MoSeTe, P substituting for Te in a sheet, 1 in 12 by hybrid DFT (HSE06) (remark: doubtful) => E<sub>vac</sub> − E<sub>CBM</sub> 4.69 eV
Ge1 In5 (Cmmm) by DFT-PBEsol => atomic volume 24.2 A^3/atom